Computed values

L21 AlCu2Ti, Cd dopant on an Al site (Cd_Al), 1/8 substitution by BEEF-vdW => substitution energy E_sub 1.00 eV
Ir3Nb (Pm-3m), Sb dopant on an Ir site (Sb_Ir), 1/24 substitution by OFR2 (remark: doubtful: it includes the strain energy of another functional's geometry) => substitution energy E_sub 1.89 eV
Ga2AlSb3 (Pmm2), Cd substituting for Ga (site 2 of 3), 1 in 8 by PBEsol => substitution energy E_sub 0.65 eV
2H-tungsten disulfide, Sn dopant on a W site (Sn_W), 1/8 substitution by HSE06+D3(BJ) (remark: doubtful: it includes the strain energy of another functional's geometry) => substitution energy E_sub 5.75 eV
majindeite (Mg2Mo3O8), Ag dopant on a Mg site (Ag_Mg) (6-fold site), 1/4 substitution by HSE06 (remark: doubtful: it includes the strain energy of another functional's geometry) => substitution energy E_sub 6.08 eV
La2Ni4PtSb3 (C222), Sn dopant on a Sb site (Sn_Sb) (5-fold site), 1/9 substitution by optB88-vdW (remark: doubtful: it includes the strain energy of another functional's geometry) => substitution energy E_sub 0.51 eV
Bi2Ge2MgPt7 (Fmmm), Al dopant on a Ge site (Al_Ge), 1/4 substitution by optB88-vdW (remark: doubtful: it includes the strain energy of another functional's geometry) => substitution energy E_sub -0.54 eV
Ge4NiPt3Ti4 (P-4m2), Sb dopant on a Ge site (Sb_Ge) (4-fold site), 1/16 substitution by BEEF-vdW (remark: doubtful: it includes the strain energy of another functional's geometry) => substitution energy E_sub 0.68 eV